unsupported 8-cation-layer (111) slab cleaved from ferroelectric o-ZrO2 (Pca21), c as the polar axis, unpassivated
functional: r²SCAN+rVV10
remark: not checked against measurements; includes the effect of the field from its faces' net charge
half the slab's total excess 2D stress along the 7.17 Å lattice vector (tensile positive): 2.09 N/m
half the slab's total excess 2D stress perpendicular to the 7.17 Å lattice vector (tensile positive): 2.37 N/m
absolute off-diagonal in-plane component of the excess stress tensor per face, with one axis along the 7.17 Å cell edge: 0.49 N/m